| Compound | Space group | Case | Theory | Result |
|---|---|---|---|---|
| hexagonal Mg<sub>3</sub>PN<sub>3</sub> | #194 | at 1.5 GPa | HSE | volume 13 Å³/atom |
| Hf5Bi4 | I4/m | +1.6% biaxial strain in the (001) plane | MS0 | DOS within ~0.2 eV of E<sub>F</sub> 0.900 states/eV per atom |
| monoclinic Pd<sub>8</sub>Pt<sub>3</sub>Fe | #10 | - | r²SCAN | magnetic moment per atom 0.6 μB/atom |
| monoclinic TaLi<sub>2</sub>O<sub>3</sub> | #15 | - | RPA@r²SCAN | formation energy per atom -2.5 eV/atom |
| NiSnCl6 | R-3 | - | TPSS | magnetic moment per atom 0.3 μB/atom |
| Fe4Co2PdNi3 | Amm2 | - | GGA-PBEsol | theoretical VBM–CBM gap 0.0 eV |
| monoclinic Ni<sub>4</sub>PdCo | #12 | -3% uniaxial strain along [100] | r²SCAN | volume 11 Å³/atom |
| C8H6F3NO | P-1 | at 4.5 GPa | HSE06+D3(BJ) | theoretical lowest direct bandgap 4.137 eV |
| rhombohedral Pd<sub>8</sub>CeLa<sub>3</sub>Cd<sub>4</sub> | #166 | - | MS-B86bl | DOS within ~0.4 eV of E<sub>F</sub> 1.242 states/eV per atom |
| trigonal Eu<sub>2</sub>H<sub>3</sub>Br | #164 | - | GGA-PBEsol | formation energy per atom -1.1 eV/atom |
| hexagonal VO (vanadium(II) oxide) | #186 | - | GGA-PBEsol | DOS within ~0.4 eV of E<sub>F</sub> 1.030 states/eV per atom; energy relative to the R-3m phase -11.33 meV atom⁻¹ |
| monoclinic CoCa<sub>3</sub>C<sub>4</sub> | #12 | - | r²SCAN | Debye temperature from elastic constants 440.4 K |